Calculated properties

a Si dangling bond (backed by two Si and one O) with P in place of the Si near the interface of HfO2 on Si(001) (0.5 Å deep in Si, interface 1, top HfO$_2$/Si(001) interface) was studied in DFT (r2SCAN) (remark: one site in one model; not checked against measurements), where its passivation reaction energy (negative if exothermic) exchanging atoms with black P and Si (Fermi level at mid-gap of Si) equals -0.21 eV.
Within hybrid DFT (HSE06), substitutional P at a Si dangling-bond site back-bonded to three N atoms near the SiO$_2$/Si$_3$N$_4$ interface (at a depth of 2.0 Å in amorphous Si$_3$N$_4$ from interface 1) (remark: one site in one model; not checked against measurements) is found to have a passivation reaction energy (negative if exothermic) exchanging atoms with black P and Si (Fermi level at mid-gap of amorphous Si3N4) of -0.09 eV.
a Si dangling bond (backed by three O) with P in place of the Si near the interface of SiO2 on Si0.75Ge0.25(110) strained to Si (4.3 Å into the amorphous SiO2 from interface 2) was studied in DFT (r2SCAN) (remark: one site in one model; not checked against measurements), where its passivation reaction energy (negative if exothermic) exchanging atoms with black P and Si (Fermi level at mid-gap of Si0.75Ge0.25) equals 0.80 eV.